Computed values

Task: estimate the RPBE on rescaled rev-vdW-DF2 geometries result for one S atom filling a single Si vacancy 5.0 Å beneath the Ni/Si-terminated (010) facet of NiSi (axis convention b < a < c) (remark: the same calculation in rev-vdW-DF2 missed its lab check on pure metals).
Answer: ΔE for host + H₂S(g) → host with S replacing one Si + H₂(g) + Si(s) 1.43 eV

Q: What does RPBE on rescaled rev-vdW-DF2 geometries give for Sb on one Si site 2.7 Å below the Si-terminated hexagonal MoSi₂(10-11) surface (remark: the same calculation in rev-vdW-DF2 missed its lab check on pure metals)?
A: The substitution energy of Sb for Si (Sb referenced to gas-phase SbH₃ minus 3/2 H₂, Si to solid Si) is 0.95 eV and the segregation energy E_seg with respect to the same type of site at a depth of 4.5 Å (negative if this site is favoured) is -0.24 eV.

Task: estimate the RPBE on rescaled rev-vdW-DF2 geometries result for N in place of one Sc atom 4.8 Å below the Sc-terminated ScSi(010) surface (axes c < a < b, N relaxes off the site) (remark: the same calculation in rev-vdW-DF2 missed its lab check on pure metals; run without spin, though it may be magnetic; metastable, as the impurity lies lower away from the site).
Answer: substitution energy of N for Sc (N referenced to gas-phase NH₃ minus 3/2 H₂, Sc to solid Sc) 3.88 eV

Task: estimate the RPBE on r2SCAN geometries result for substitutional zirconium on an titanium site in a-Ti₄₂Si₈N₅₀ (mean of the per-site values) (remark: not checked against measurements; a learned potential made the glass).
Answer: energy of substitution with Zr and Ti chemical potentials taken from the bulk elements 0.10 eV

Task: estimate the RPBE on rescaled rev-vdW-DF2 geometries result for Ag in place of one Ti atom 4.6 Å below the Si/Ti-terminated C54-TiSi2(131) surface (axes a < b < c) (remark: the same calculation in rev-vdW-DF2 missed its lab check on pure metals).
Answer: E_f(Ag_Ti) with respect to solid Ag and Ti 2.98 eV

Task: estimate the r2SCAN+rVV10 on rescaled rev-vdW-DF2 geometries result for H in place of one Mo atom in the top plane of the Mo(110) surface (H sits at the side of the vacancy, whose formation is included) (remark: the same calculation in rev-vdW-DF2 missed its lab check on pure metals; metastable, as the impurity lies lower away from the site).
Answer: substitution energy of H for Mo, H from gaseous ½ H₂, Mo returned to solid Mo 0.91 eV and segregation energy E_seg with respect to the same type of site at a depth of 4.4 Å (negative if this site is favoured) -1.80 eV

Task: estimate the r2SCAN+rVV10 on rescaled rev-vdW-DF2 geometries result for the H_W defect 5.1 Å beneath the Si-terminated surface of tetragonal WSi₂(112) (H off-centre in the vacancy, vacancy formation energy included) (remark: the same calculation in rev-vdW-DF2 missed its lab check on pure metals).
Answer: substitution energy of H for W, H from gaseous ½ H₂, W returned to solid W 3.59 eV

Q: What does r²SCAN give for substitutional gallium on an zirconium site in a-Cu₅₀Zr₅₀ (mean of the per-site values) (remark: not checked against measurements; a learned potential made the glass; only 1 site gave a value)?
A: The energy of substitution with Ga and Zr chemical potentials taken from the bulk elements is -0.37 eV.

Q: What does rev-vdW-DF2 give for S in place of one Si atom in the top plane of the Si-terminated ZrSi2(021) surface (axes c < a < b) (remark: this method missed its lab check on pure metals)?
A: The ΔE for host + H₂S(g) → host with S replacing one Si + H₂(g) + Si(s) is -1.81 eV and the segregation energy E_seg with respect to the same type of site at a depth of 5.6 Å (negative if this site is favoured) is -1.75 eV.

Task: estimate the r2SCAN+rVV10 on rescaled rev-vdW-DF2 geometries result for Zn at one Ti site 0.2 Å deep in the TiN(100) slab (remark: the same calculation in rev-vdW-DF2 missed its lab check on pure metals; run without spin, though it may be magnetic).
Answer: E_f(Zn_Ti) with respect to solid Zn and Ti 3.52 eV and segregation energy E_seg with respect to the same type of site at a depth of 4.2 Å (negative if this site is favoured) -0.47 eV

Q: What does BEEF-vdW on rescaled rev-vdW-DF2 geometries give for a substitutional In impurity at a lattice site 0.3 Å beneath the (10-11) surface of Ru (remark: the same calculation in rev-vdW-DF2 missed its lab check on pure metals)?
A: The substitution energy of In for Ru (In referenced to gas-phase InH₃ minus 3/2 H₂, Ru to solid Ru) is -3.04 eV and the segregation energy E_seg with respect to the same type of site at a depth of 4.4 Å (negative if this site is favoured) is -2.06 eV.

Task: estimate the RPBE on rescaled rev-vdW-DF2 geometries result for a substitutional Ir impurity at a lattice site 4.0 Å beneath the (110) surface of Rh (remark: the same calculation in rev-vdW-DF2 missed its lab check on pure metals).
Answer: E_f(Ir_Rh) with respect to solid Ir and Rh -0.06 eV and segregation energy E_seg with respect to the same type of site at a depth of 5.2 Å (negative if this site is favoured) -0.01 eV

Task: estimate the r2SCAN+rVV10 on rescaled rev-vdW-DF2 geometries result for Zn in place of one Si atom 0.7 Å below the Si/Ti-terminated TiSi(210) surface (axes b < c < a) (remark: the same calculation in rev-vdW-DF2 missed its lab check on pure metals; run without spin, though it may be magnetic).
Answer: E_f(Zn_Si) with respect to solid Zn and Si 1.50 eV and segregation energy E_seg with respect to the same type of site at a depth of 5.0 Å (negative if this site is favoured) 0.33 eV

Q: What does BEEF-vdW on rescaled rev-vdW-DF2 geometries give for one Pd atom filling a single Si vacancy 3.0 Å beneath the Co/Si-terminated (100) facet of CoSi (remark: the same calculation in rev-vdW-DF2 missed its lab check on pure metals; the clean slab may be magnetic)?
A: The E_f(Pd_Si) with respect to solid Pd and Si is 2.20 eV.

Q: What does RPBE on r2SCAN geometries give for substitutional lanthanum on an nickel site in a-Ni₅₀Zr₅₀ (mean of the per-site values) (remark: not checked against measurements; a learned potential made the glass; only 2 sites gave a value)?
A: The energy of substitution with La and Ni chemical potentials taken from the bulk elements is 2.67 eV.

Task: estimate the BEEF-vdW on rescaled rev-vdW-DF2 geometries result for Nb in place of one Ti atom 4.5 Å below the Ti(0001) surface (remark: the same calculation in rev-vdW-DF2 missed its lab check on pure metals; magnetic, but relaxed without spin).
Answer: E_f(Nb_Ti) with respect to solid Nb and Ti 0.32 eV

Task: estimate the RPBE on r2SCAN geometries result for substitutional beryllium on an molybdenum site in a-Mo₂C (mean of the per-site values) (remark: not checked against measurements; a learned potential made the glass).
Answer: energy of substitution with Be and Mo chemical potentials taken from the bulk elements 0.21 eV

Q: What does r2SCAN+rVV10 on rescaled rev-vdW-DF2 geometries give for a single Mo_N substitution 0.8 Å below the N-terminated (10-11) surface of ε-TaN (Mo moves off-site on relaxation) (remark: the same calculation in rev-vdW-DF2 missed its lab check on pure metals)?
A: The substitutional energy of Mo in place of N (Mo from bulk Mo, N to NH₃ gas − 3/2 H₂) is 3.01 eV.

Q: What does rev-vdW-DF2 give for Nb in place of one Si atom 3.2 Å below the Si-terminated Mo3Si(110) surface (remark: this method missed its lab check on pure metals)?
A: The E_f(Nb_Si) with respect to solid Nb and Si is 1.91 eV.

Task: estimate the r2SCAN+rVV10 on rescaled rev-vdW-DF2 geometries result for Al/Ru-terminated RuAl(110) with one Al atom 2.1 Å below the surface replaced by Nb (remark: the same calculation in rev-vdW-DF2 missed its lab check on pure metals; the slab may have a lower magnetic state).
Answer: E_f(Nb_Al) with respect to solid Nb and Al -0.29 eV and segregation energy E_seg with respect to the same type of site at a depth of 4.2 Å (negative if this site is favoured) -0.06 eV

Q: What does BEEF-vdW on rescaled rev-vdW-DF2 geometries give for Al/Rh-terminated RhAl(110) with one Al atom 2.2 Å below the surface replaced by Ir (remark: the same calculation in rev-vdW-DF2 missed its lab check on pure metals)?
A: The E_f(Ir_Al) with respect to solid Ir and Al is 3.33 eV and the segregation energy E_seg with respect to the same type of site at a depth of 4.3 Å (negative if this site is favoured) is -0.20 eV.

Task: estimate the rev-vdW-DF2 result for substitutional Nb on one Si site 1.9 Å below the Si-terminated TaSi₂(10-12) surface (remark: this method missed its lab check on pure metals).
Answer: E_f(Nb_Si) with respect to solid Nb and Si 1.72 eV and segregation energy E_seg with respect to the same type of site at a depth of 4.2 Å (negative if this site is favoured) -0.13 eV

Task: estimate the r2SCAN+rVV10 on rescaled rev-vdW-DF2 geometries result for Al/Co-terminated CoAl(110) with one Al atom 4.1 Å below the surface replaced by Zr (remark: the same calculation in rev-vdW-DF2 missed its lab check on pure metals; the slab may have a lower magnetic state).
Answer: E_f(Zr_Al) with respect to solid Zr and Al 1.22 eV

Q: What does RPBE on r2SCAN geometries give for substitutional hafnium on an zirconium site in a-Ni₅₀Zr₅₀ (mean of the per-site values) (remark: not checked against measurements; a learned potential made the glass; only 2 sites gave a value)?
A: The energy of substitution with Hf and Zr chemical potentials taken from the bulk elements is -0.03 eV.

Task: estimate the RPBE on r2SCAN geometries result for substitutional antimony on an tantalum site in a-Ir₄₅Ta₅₅ (mean of the per-site values) (remark: not checked against measurements; a learned potential made the glass; only 2 sites gave a value).
Answer: energy of substitution with Sb and Ta chemical potentials taken from the bulk elements 1.13 eV

Task: estimate the PBEsol on r2SCAN geometries result for substitutional titanium on an ruthenium site in a-Ru₇₂B₂₈ (mean of the per-site values) (remark: not checked against measurements; a learned potential made the glass).
Answer: energy of substitution with Ti and Ru chemical potentials taken from the bulk elements -1.63 eV

Task: estimate the RPBE on r2SCAN geometries result for substitutional gallium on an tantalum site in a-Ta₅₀Si₂₀N₃₀ (mean of the per-site values) (remark: not checked against measurements; a learned potential made the glass).
Answer: energy of substitution with Ga and Ta chemical potentials taken from the bulk elements 1.50 eV

Q: What does RPBE on r2SCAN geometries give for substitutional boron on an tantalum site in a-Ta₇₅Si₂₅ (mean of the per-site values) (remark: not checked against measurements; a learned potential made the glass)?
A: The energy of substitution with B and Ta chemical potentials taken from the bulk elements is 0.95 eV.

Task: estimate the RPBE on rescaled rev-vdW-DF2 geometries result for H in place of one Si atom 1.4 Å below the Si-terminated MnP-type RhSi(011) surface (axes b < a < c, H sits at the side of the vacancy, whose formation is included) (remark: the same calculation in rev-vdW-DF2 missed its lab check on pure metals).
Answer: substitution energy of H for Si, H from gaseous ½ H₂, Si returned to solid Si 2.33 eV and segregation energy E_seg with respect to the same type of site at a depth of 4.2 Å (negative if this site is favoured) -0.23 eV

Q: What does RPBE on r2SCAN geometries give for substitutional gold on an tantalum site in a-Ta₃₉Al₁₄N₄₇ (mean of the per-site values) (remark: not checked against measurements; a learned potential made the glass)?
A: The energy of substitution with Au and Ta chemical potentials taken from the bulk elements is 2.29 eV.

Task: estimate the RPBE on r2SCAN geometries result for substitutional silver on an ruthenium site in a-Ru₄₆W₂₈N₂₆ (mean of the per-site values) (remark: not checked against measurements; a learned potential made the glass; only 2 sites gave a value).
Answer: energy of substitution with Ag and Ru chemical potentials taken from the bulk elements 1.11 eV

Q: What does rev-vdW-DF2 give for substitutional Zr on one Si site 3.1 Å below the Si-terminated PtSi(011) surface (axis convention b < a < c) (remark: this method missed its lab check on pure metals)?
A: The E_f(Zr_Si) with respect to solid Zr and Si is -0.15 eV and the segregation energy E_seg with respect to the same type of site at a depth of 5.1 Å (negative if this site is favoured) is -0.45 eV.